Task: estimate the a learned potential, on a structure that the potential relaxed and DFT didn't result for SiB$_2$CS$_2$ (R3m).
Answer: volume after relaxation with a machine-learning interatomic potential instead of DFT 12.62 Å³ per atom, energy of formation ΔE$_f$ from a machine-learned interatomic potential at the geometry optimized with that potential rather than DFT -0.436 eV atom⁻¹ and MLP-predicted formation energy with respect to competing phases for a structure relaxed by the MLP only, without DFT 39 meV per atom

Task: estimate the a learned potential, on a structure that the potential relaxed and DFT didn't result for Ta$_2$Ni$_4$Ir$_3$Se (I4/mmm).
Answer: volume after relaxation with a machine-learning interatomic potential instead of DFT 14.49 Å³ per atom, energy of formation ΔE$_f$ from a machine-learned interatomic potential at the geometry optimized with that potential rather than DFT -0.402 eV atom⁻¹ and MLP-predicted formation energy with respect to competing phases for a structure relaxed by the MLP only, without DFT 110 meV per atom